crystal	space group	system	method	ionization potential (IP) [eV]
ScCuO2	-	thin film exposing the (11-20) face, thickness ~10 Å, In replacing the outermost Sc atoms	HSE06 hybrid DFT	4.99
trigonal SrMg2As2 (11-20) surface	P-3m1	8.8 Å thick film	r2SCAN meta-GGA	4.42
tetragonal Li2EuGeS4 (100) surface	I-42m	9.7 Å thick film	DFT (PBEsol)	4.44
trigonal CdZn3Se3Te (11-20) surface	P3m1	8.2 Å thick film	DFT (PBEsol)	5.50
orthorhombic BeCdSe2 (100) surface	Pmn21	5.8 Å thick film	r2SCAN+SOC	6.13
InGa5N6	C2	(100) surface, 4.9 Å film	DFT (PBEsol)	5.71
orthorhombic BeZn2Te3 (100) surface	Imm2	4.2 Å thick film	PBEsol+D3	5.48
rhombohedral MgPb3S2Se2 (10-10) surface	R-3m	4.7 Å thick film	DFT (PBEsol)	4.85